Calculated properties

Formula & Symmetry & Case & Functional & Remark & Result & experiment \\
\hline
Sn5Ge3Si2 & Imm2 & - & r2SCAN meta-GGA & - & computed electronic band gap 0.00 eV & - \\
FeIr$_{4}$In$_{3}$ & #123 & +1.2% isotropic strain within the (001) plane & DFT (PBEsol) & - & computed electronic band gap 0.00 eV & - \\
copper aluminium disulphide & #84 & - & r2SCAN meta-GGA & - & average electron effective mass 0.58 m₀ & CuAlS2 (I-42d): electron mass = 0.12 m_e (single crystal, exciton reflectivity analysis) \\
Ti$_{4}$S$_{5}$Se$_{2}$Te & #156 & - & PBEsol+DMFT & - & long-time d-shell moment in the paramagnet (maximum over sites) 0.142 μB; largest unscreened (instantaneous) d-shell local moment 1.537 μB; mass enhancement m*/m 1.124 & - \\
Zr$_{2}$Mn & #139 & - & PBEsol+DMFT & - & long-time d-shell moment in the paramagnet (maximum over sites) 0.829 μB; largest unscreened (instantaneous) d-shell local moment 2.029 μB; mass enhancement m*/m 1.441 & - \\
Sr2Zn2InGa5 & C2 & - & HSE06 hybrid DFT & - & ΔH$_{f}$ -0.39 eV/atom & - \\
TaZnGa$_{2}$ & #123 & - & r2SCAN meta-GGA & - & electronic DOS in a window of about ±0.2 eV centered on the Fermi energy 0.463 states/eV per atom & - \\
CsTe & #189 & under an applied pressure of 0.5 GPa & HSE12 & - & computed electronic band gap 1.60 eV & - \\
TiRhCo$_{2}$ & #123 & - & DFT (PBEsol) & - & lowest optical phonon frequency at Γ (imaginary shown as negative) 180.5 cm⁻¹ & - \\
Bi2Ge3O9 & P63/m & +0.5% biaxial strain in the (0001) plane & MS-PBEl & - & computed electronic band gap 3.37 eV & - \\
CsCl-type cobalt monosilicide & #221 & AFM stacking of FM (110) layers & rVV10 & - & net magnetic moment μ 0.00 μB/atom & - \\
SrNiRuGe$_{2}$ & #119 & +0.8% isotropic strain within the (100) plane & r2SCAN meta-GGA & - & volume 18.8 Å³ per atom & - \\
BaCuGa2 & Cmcm & - & r2SCAN meta-GGA & - & volume 22.8 Å³ per atom & - \\
B2 MgLa & - & - & WC & - & electronic DOS in a window of about ±0.2 eV centered on the Fermi energy 1.062 states/eV per atom; average Fermi velocity 3.403 10⁵ m/s & - \\
Mo4W5 & C2/m & -2% biaxial strain in the (001) plane & DFT (PBEsol) & - & volume 15.2 Å³ per atom & - \\
LaOH & #166 & - & HSE06 hybrid DFT & - & computed electronic band gap 4.19 eV & - \\
CoRu$_{2}$Al$_{2}$ & #44 & - & PET-OMat-S (machine-learned potential) & - & bulk modulus K 187 GPa & - \\
zirconium(IV) selenide & #160 & - & HSE06+D3(BJ) & - & volume 23.8 Å³ per atom & - \\
Pb$_{4}$CdTe$_{5}$ & #139 & +2% isotropic strain within the (001) plane & HSE06 hybrid DFT & - & computed minimum direct energy gap 1.383 eV; strain energy 8.093 meV atom⁻¹; average in-plane stress (tensile positive) 1.877 GPa & - \\
Pt4Au3Sn & I4/mmm & - & DFT (PBEsol) & - & electronic DOS in a window of about ±0.2 eV centered on the Fermi energy 0.385 states/eV per atom; G$_{Hill}$ 43.97 GPa; Young's modulus (Voigt–Reuss–Hill average) 123.4 GPa; second-order elastic constant C$_{11}$ 260.9 GPa; second-order elastic constant C$_{12}$ 172.3 GPa; second-order elastic constant C$_{13}$ 201.9 GPa & - \\
MnSe & P63/mmc & - & DFT (PBEsol) & not the ground state & longitudinal wave speed c$_{L}$ in a polycrystal 3.662 km s⁻¹; v$_{t}$ (polycrystal) 2.223 km s⁻¹; elastic Debye temperature θ$_{D}$ 282.7 K & MnSe (cubic, Fm-3m): Debye temperature = 360 K \\
NaHgF3 & R3c & - & vdW-DF3-opt2 & - & ΔH$_{f}$ -2.06 eV/atom & - \\
SnInScTe4 & - & sheet & DFT (PBEsol) & - & ΔH$_{f}$ -0.55 eV/atom & - \\
La$_{3}$TiAl$_{2}$O$_{9}$ & #164 & - & r2SCAN meta-GGA & - & electronic DOS in a window of about ±0.4 eV centered on the Fermi energy 0.234 states/eV per atom; spin polarization near E$_{F}$ 81.45 %; maximum site-projected spin moment 0.705 μB & - \\